Simulation summary

## monolayer of MoS2, then modified (S replaced by O: 0.7 per nm²), recoil ejection of O from the surface, kick along the outward normal to the O atom, which has 3 O-Mo bonds to the surface and lies 0.54 Å below the highest atom, 1.40 nm² cell at 0 K
r2SCAN+rVV10 on r2SCAN geometries results
remark: not checked against measurements
frozen-atom removal energy (to take neutral O far away with every atom frozen): 7.15 eV

## In-Ga-Zn oxide (amorphous, 3:1:1 metal atomic ratio), In atom (bonded to 5 O at 2.06 to 2.20 Å), pristine structure from quench run 3
LAK on r2SCAN geometries results
remark: such values missed their lab check, which had only other elements; a learned potential made the glass
quadrupole coupling C_Q of ¹¹⁵In: -197 MHz

## bulk SnF₄ crystal (I4/mmm), etch reaction SnF4(s) + HI(g) → SnF3I(g) + HF(g)
rev-vdW-DF2//r2SCAN+rVV10 results
remark: only r2SCAN+rVV10 has a lab check's verdict
overall reaction energy per atom removed: 0.71 eV

## α-cristobalite SiO2(101) with 4.9 single silanols per nm², Hf atom (in H5HfO3Si; bonded to 3 O, and to 2 O of the surface) of the adsorbed product of the step Hf-O-H* + SiH3(NiPr2) → Hf-O-SiH3* + HNiPr2 (earlier: HfCl4 binds at O-H and loses Cl as HCl, then H2O replaces the grafted group's Cl with OH, releasing HCl (three times)), coverage 0.61 per nm²
PBEsol ΔSCF on r2SCAN+rVV10 geometries results
remark: its lab check passed, but had no case like this; its calibration, in a metal, may not carry over; the product may have lower forms; less sure for a transition metal in a compound
core-level Hf 4f7/2 binding energy (from the vacuum level of the adsorbate-free surface, calibrated to one measured line): 22.40 eV

## a-InGaZnO₄ cooled at a rate of 270 × 10¹² K/s, Ga atom (bonded to 5 O; 3.76 Å from the defect) at interstitial H (charge -1; as a hydroxyl; nearest metals Ga at 2.5 Å, In at 2.7 Å, Zn at 3.0 Å, In at 3.4 Å and In at 3.5 Å)
LAK on r2SCAN geometries results
remark: such values missed their lab check; a learned potential made the glass; it may ionize in a larger cell; metals trap two of the electrons, and in HSE06 such forms are almost never as stable as charge +1
quadrupole coupling C_Q of ⁷¹Ga: -7.4 MHz

## gas-phase oxidative addition of HCl to IrCl(CO)₂ to form IrHCl₂(CO)₂
PW6B95-D3(BJ)//ωB97X-D3(BJ) results
remark: the same calculation in ωB97M-V missed its lab check on activation energies
activation enthalpy at 298 K (from separated reactants, singlet path): -25.5 kJ/mol

## clean Cu(111) surface, reaction C6H6N* + NH3 → aniline + NH2* at a full inhibitor layer of aniline (bound by aniline → C6H6N* + ½ H2; 5.4 per nm²), 1.48 nm² surface unit cell
r2SCAN+rVV10 results
remark: this method missed its lab check on layers' densities and losses; the reference surface relaxed to a lower form
activation barrier (from the adsorbed state): 0.94 eV
transition-state energy (relative to the separated reactants): 0.67 eV
reaction energy (from the separated reactants to the adsorbed products): -0.32 eV
reaction energy (from the separated reactants to the separated products): 0.38 eV
desorption energy of the gaseous product: 0.69 eV

## Ni(CO)_ads → Ni_ads + CO_ads on Ni/Si-terminated NiSi(111)
r2SCAN+rVV10//rev-vdW-DF2 results
remark: the same calculation in rev-vdW-DF2 missed its lab check
activation barrier from the adsorbed reactant: 1.48 eV

## gas-phase reaction NbF5(SMe2) → NbF5 + Me2S
a collision-limit estimate on ωB97M-V//PBE0-D3(BJ) results
remark: not checked against measurements
log10 of an upper bound on the high-pressure rate constant in s⁻¹ (200 °C): 8.4
log10 of an upper bound on the high-pressure rate constant in s⁻¹ (300 °C): 10.0
log10 of an upper bound on the high-pressure rate constant in s⁻¹ (400 °C): 11.1

## dinickel silicide (Pnma), (1 0 0) facet, outer planes as cut: Si/Si/Ni/Ni at depths of 0.0/0.4/0.6/1.2 Å, axes: 5.0 × 3.7 × 7.0 Å
rev-vdW-DF2 results
remark: not checked against measurements
work function: 4.90 eV
observed: Ni2Si (Pnma): work function 4.94 eV

## otherwise adsorbate-free Si(001)-(2×1), reaction SiH2CH3* → SiH2* + CH3* (decomposition of an adsorbed fragment; the group's CH3 moves to a surface Si atom that is bonded to its site, and its Si atom bonds to a surface Si atom that is bonded to its site) at neighbouring atoms of two dimers in one row (Si-SiH2CH3 and Si-H), surface cell area 2.36 nm²
r2SCAN+rVV10 results
remark: a bare dimer is flat rather than buckled in some state
C-Si distance at the transition state (a bond that the reaction forms): 2.06 Å
Si-Si distance at the transition state (a bond that the reaction forms): 2.62 Å
Si-C distance at the transition state (a bond that the reaction breaks): 2.27 Å
lower bound on the transition state's imaginary frequency: 172 cm-1

## Al at the symmetric Σ11 (113)[11̄0] tilt GB in face-centered cubic Rh, substitutional at Rh site, 8.35 solute atoms/nm²
r2SCAN results
shortest Al-Rh distance: 2.48 Å
shortest Al-Al distance: 2.69 Å
Bader charge of the Al solute: 2.04 e
expansion normal to the boundary, relative to the clean one: -0.08 Å

## Ge-Ge bond breaking by NH₃ in aqueous germanium etching (cluster model GeH₂(GeH₃)-GeH₃), 3 extra explicit H2O, [etchant] = 1 M, direct route, no adduct
LC-ωPBE-D3(BJ)/SMD//B3LYP-D4 results
remark: this method missed its lab check; the change with temperature is unreliable; ωB97M-V's barriers for Ge and SiGe are far above those from measured etch rates
log10 of the Eyring rate per bond in s⁻¹ (80 °C, 1 mol/L of etchant): -12.6

## Al-on-In substitutional defect near the amorphous HfO₂/amorphous In₂O₃ heterointerface, 3.0 Å deep in a-In₂O₃, measured from interface 1
TASK results
remark: one site in one model; the glass itself may hold the carrier; the same calculation in HSE06 missed its lab check
transition level above valence band of amorphous In2O3 (+2/0): 0.77 eV

## clean (110) surface of RuAl, surface Ru atom (bonded to 6 Al and 4 Ru, and to Cl of the adsorbate; level with the adsorbate-free surface's top heavy atom; one of 3 alike) beside reacted WCl6 (split into Cl4W (on Al and Ru) and 2 × Cl (on Al and Ru)), areal coverage of 1.00 per square nanometer
PBEsol ΔSCF on r2SCAN+rVV10 geometries results
remark: its lab check passed, but had no case like this; its calibration, in a metal, may not carry over; other products may be lower
core-level Ru 3d5/2 binding energy (from the Fermi level, calibrated to one measured line): 278.70 eV

## rearranged CClBr₃⁺ → CClBr₂⁺ + Br (gas phase)
ωB97M-V//ωB97X-D3(BJ) results
remark: not checked against measurements; the ion is at best metastable
dissociation energy at 0 K: -0.07 eV

## the gas-phase protolysis Cu(dmap)2 + HCl → Cu(dmap)Cl + Hdmap, Hdmap: 1-dimethylamino-2-propanol, dmap: 1-dimethylamino-2-propoxide
PBE0-D3(BJ)//ωB97X-D3(BJ) results
remark: the same calculation in ωB97M-V missed its lab check on transition metals' reaction enthalpies
reaction enthalpy at 298 K: -17.5 kJ/mol

## Cl adatom defect on a suspended 1T-HfS₂ monolayer
HSE06 results
remark: such values missed their lab check
transition level above valence band (+1/-1): 0.96 eV
transition level below conduction band (+1/-1): 1.23 eV
transition level relative to the vacuum level (+1/-1): -6.10 eV

## bare Ru(0001), reaction Hf(OtBu)4 → Hf(OtBu)3* + OtBu* (Hf(OtBu)4 = tetrakis(tert-butoxo)hafnium) at a full inhibitor layer of butylphosphonic acid (bound by BuPO3H2 → PC4H10O3* + ½ H2; 5.7 per nm²), 1.57 nm² cell
rev-vdW-DF2//r2SCAN+rVV10 results
remark: not checked against measurements; a surface atom is drawn up, over an unknown barrier; from a constrained structure, not a true saddle; the reference layer relaxed to a lower form
transition-state energy (relative to the separated reactants): 6.62 eV
activation barrier (from the adsorbed state): 7.28 eV
shift of the transition-state energy by the inhibitor (inhibited less uninhibited surface, each at its best site): 8.28 eV

## silicon carbide (P6₃mc), 4H polytype, pure shear stress on the (101̄1) plane in the [1̄21̄0] direction
r2SCAN results
true shear stress (at 1.4% shear strain): 2.89 GPa
true shear stress (at 3.5% shear strain): 7.19 GPa
true shear stress (at 7% shear strain): 14.1 GPa
true shear stress (at 10.5% shear strain): 20.6 GPa
true shear stress (at 14% shear strain): 26.4 GPa
true shear stress (at 17.5% shear strain): 31.5 GPa

## the gas-phase dissociative ionization e⁻ + IrOI → IrO⁺ + I + 2 e⁻
ωB97M-V//ωB97X-D3(BJ) results
remark: not checked against measurements; a ground state's spin is unsure; spin-contaminated
thermochemical threshold energy at 0 K: 11.99 eV

## gaseous SiMe2(NEt2), name: (diethylamido)dimethylsilicon
ωB97M-V//ωB97X-D3(BJ) results
Si 3p share of the orbital emptied by vertical ionization: 47 %
N 2p share of the orbital emptied by vertical ionization: 18 %
Si 3s share of the orbital emptied by vertical ionization: 13 %
C 2p share of the orbital emptied by vertical ionization: 8 %
H 1s share of the orbital emptied by vertical ionization: 7 %
share of the orbital emptied by vertical ionization that lies outside the free atoms' occupied shells: 5 %

## hydroxylated α-Al2O3(0001), with 15.3 bridging OH per nm², surface O atom (bonded to H and 2 Al, and to Ge of the adsorbate; donating 2 H bonds to O; 0.1 Å above the adsorbate-free surface's top heavy atom) beside intact adsorbed GeH2, coverage 0.73 per nm²
r2SCAN on r2SCAN+rVV10 geometries results
Bader charge of O (ground state): -1.46 e
Bader charge of O (with the core hole, counting its charge): -0.94 e

## reaction Ni(tmeda)Cl2(g) + 5/2 SiH3CH3(g) → NiSi2(s) + tmeda(g) + 1/2 SiCl4(g) + 5/2 H2(g) + 5/2 CH4(g), tmeda: tetramethylethylenediamine
CCSD(T) with measured sublimation enthalpies and rev-vdW-DF2's formation energy of the solid results
reaction enthalpy at 298 K: -2.19 eV